Simulation summary

With HSE06, we obtain for the (101) surface of Mg4AlSn [P4/mmm] (11.6 Å film) (remark: doubtful) a density of states within about 0.2 eV of the Fermi level of 0.310 states/eV per atom.
Calculations on Zn$_{6}$Pt$_{5}$Rh [P2/m, monoclinic] with PBEsol yield a density of states within about 0.4 eV of the Fermi level of 0.282 states/eV per atom.
With r²SCAN+SOC, we obtain for the (001) surface of WRh2 [I41/amd] (17.2 Å film) a density of states within about 0.2 eV of the Fermi level of 0.702 states/eV per atom.
With sX-LDA, we obtain for a neutral Pd-on-La antisite in La2PdZnO6 [R-3] (30-atom cell) a calculated widest gap near the Fermi level of 2.224 eV, a calculated gap between filled and empty levels of 2.224 eV, a net spin moment of the cell of 1 μB and a largest spin moment on one atom of 0.524 μB.
Calculations on Ta substituting for Hf (next to 4 C and 2 N) in Hf2NbCN2 [I4mm] (1 in 10) with SCAN (remark: doubtful: it includes the strain energy of another functional's geometry) yield a substitution energy of 1.16 eV.
Calculations on AuCuPd$_{6}$V [Cm, monoclinic] with LDA yield a density of states within about 0.4 eV of the Fermi level of 0.924 states/eV per atom, a spin polarisation near the Fermi level of 14.41 % and a largest spin moment on one atom of 0.477 μB.
Calculations on Zr4ZnInC2 [P-6m2] with HSE06 yield a density of states within about 0.2 eV of the Fermi level of 0.477 states/eV per atom.
Calculations on a gold-on-cobalt substitution in AgNiCo$_{2}$ [I4/mmm, tetragonal] (1 out of 18) with TM yield a density of states within about 0.4 eV of the Fermi level of 1.044 states/eV per atom, a spin polarisation near the Fermi level of -70.50 %, a net spin moment of the cell of 35.1 μB and a largest spin moment on one atom of 1.825 μB.